crystal & system & theory & remark & result \\
\hline
Si & pair made of Te on a lattice site and the H interstitial (Te$_\text{Si}$–H$_\text{i}$), charge +1, C3v symmetry, local vibrational mode: the 2nd highest of 2, a bend or wag of H across its bond to Si, 2-fold degenerate & r2SCAN meta-GGA & - & change in harmonic wavenumber upon deuteration at the defect's H site -227.0 cm⁻¹; H/D wavenumber ratio in the harmonic approximation on deuteration of the defect 1.397 \\
W (110), bare & inhibitor layer of butanethiol (bound by BuSH → C4H9* + S* + ½ H2), slab cell with a surface area of 1.48 nm² & rev-vdW-DF2//r2SCAN+rVV10 & r2SCAN+rVV10 missed its lab check on layers' densities and losses; the first product reacted further; this form may be reached only by further steps & differential reaction energy per molecule between coverages of 0 and 0.7 nm⁻² -4.04 eV; differential reaction energy per molecule between coverages of 0.7 and 1.3 nm⁻² -4.24 eV; differential reaction energy per molecule between coverages of 1.3 and 2 nm⁻² -4.18 eV; differential reaction energy per molecule between coverages of 2 and 2.7 nm⁻² -3.53 eV \\
gas-phase ligand-exchange reaction TiF$_4$ + AlI$_3$ → TiF$_3$I + AlFI$_2$ & - & CCSD(T)//ωB97X-D3(BJ) & not checked against measurements & ΔH$_r$(T = 298 K) 1.6 kJ/mol \\
substitutional O atom in the top layer of Cu(110) & relaxed O position: off-site & rev-vdW-DF2 & this method missed its lab check on pure metals; metastable, as the impurity lies lower away from the site & substitutional formation energy E$_f$ (μ_O from gaseous H$_2$O minus H$_2$, μ_Cu from bulk solid Cu) 1.19 eV; energy change on moving the impurity to this site from an equivalent site 3.7 Å below the surface -1.32 eV \\